DFT results

Q: What does HSE06 on r2SCAN geometries give for a Zn atom (neighbours O at 2.00, 2.00, 2.04 and 2.18 Å; H at 1.88 Å; nearest metal In at 3.14 Å; 1.88 Å from the defect) at two interstitial H from a split H2 (charge 0; as one H on metal and a hydroxyl; the metals nearest to either H are Zn at 1.9 Å, In at 1.9 Å, Ga at 2.4 Å, In at 2.5 Å and Zn at 3.2 Å) in reduced-density amorphous InGaZnO4 (ρ = 4.75 g cm⁻³) (remark: such values missed their lab check; a learned potential made the glass)?
A: The ⁶⁷Zn quadrupole coupling constant (C_Q) is 12.2 MHz and the asymmetry parameter η of the electric field gradient tensor is 0.65.

Task: estimate the LAK on r2SCAN geometries result for a Zn atom (bonded to 4 O; 2.77 Å from the defect) at interstitial H (charge -1; as a hydroxyl; nearest metals Zn at 2.7 Å, In at 2.7 Å, Zn at 2.8 Å, Zn at 3.1 Å and Zn at 3.1 Å) in amorphous In-Zn-O with In:Zn = 1:2 (remark: such values missed their lab check; a learned potential made the glass; it may ionize in a larger cell; metals trap two of the electrons, and in HSE06 such forms are almost never as stable as charge +1; includes a lasting rearrangement of the glass).
Answer: ⁶⁷Zn quadrupole coupling constant (C_Q) -21.7 MHz

Task: estimate the LAK on r2SCAN geometries result for a Zn atom (bonded to 4 O at 1.92 to 2.06 Å) in amorphous Ga-Zn-O with Ga:Zn = 1:5 (defect-free, quenched sample 3) (remark: such values missed their lab check; a learned potential made the glass).
Answer: ⁶⁷Zn quadrupole coupling constant (C_Q) -21.9 MHz

Q: What does r2SCAN give for a Zn atom (bonded to 4 O; 3.52 Å from the defect) at an O vacancy holding two H (charge 0; as two H on metals; the missing O was bonded to 4 Zn; nearest metals Zn at 1.9 Å, Zn at 1.9 Å, Zn at 2.3 Å, Zn at 2.4 Å and Zn at 3.1 Å) in amorphous In-Zn oxide (In:Zn = 1:5) (remark: such values missed their lab check; a learned potential made the glass; the sign means little, as η is near 1)?
A: The ⁶⁷Zn quadrupole coupling constant (C_Q) is 14.1 MHz and the asymmetry parameter η of the electric field gradient tensor is 0.94.

Q: What does LAK on r2SCAN geometries give for a Zn atom (bonded to 4 O; 3.09 Å from the defect) at an O vacancy holding one H (charge +1; as H on metal; the missing O was bonded to 1 In and 2 Zn; nearest metals Zn at 1.9 Å, Zn at 2.0 Å, In at 2.3 Å, Zn at 2.8 Å and Zn at 3.1 Å) in non-crystalline In–Ga–Zn oxide with [In]:[Ga]:[Zn] = 5:1:6 (remark: such values missed their lab check; a learned potential made the glass; includes a lasting rearrangement of the glass)?
A: The ⁶⁷Zn quadrupole coupling constant (C_Q) is 22.2 MHz.

Q: What does HSE06 on r2SCAN geometries give for a Zn atom (bonded to 4 O; 2.49 Å from the defect) at interstitial H (charge +1; as a hydroxyl; nearest metals Zn at 2.4 Å, Ga at 2.4 Å, Zn at 2.5 Å, Zn at 2.7 Å and Ga at 2.9 Å) in amorphous Ga-Zn-O with Ga:Zn = 1:2 (remark: such values missed their lab check; a learned potential made the glass)?
A: The ⁶⁷Zn quadrupole coupling constant (C_Q) is -46.3 MHz.

Q: What does r2SCAN give for a Zn atom (bonded to 4 O; 2.62 Å from the defect) at interstitial H (charge +1; as a hydroxyl; nearest metals In at 2.6 Å, Zn at 2.6 Å, In at 2.7 Å, In at 2.7 Å and In at 3.0 Å) in amorphous In-Zn-O with In:Zn = 2:1 (remark: such values missed their lab check; a learned potential made the glass; includes a lasting rearrangement of the glass)?
A: The ⁶⁷Zn quadrupole coupling constant (C_Q) is 40.4 MHz and the asymmetry parameter η of the electric field gradient tensor is 0.41.

Task: estimate the r2SCAN with semicore states result for a Zn atom (bonded to 5 O at 1.99 to 2.29 Å) in amorphous In-Ga-Zn oxide (In:Ga:Zn = 1:4:1) (defect-free, quenched sample 6) (remark: such values missed their lab check; a learned potential made the glass).
Answer: ⁶⁷Zn quadrupole coupling constant (C_Q) 16.1 MHz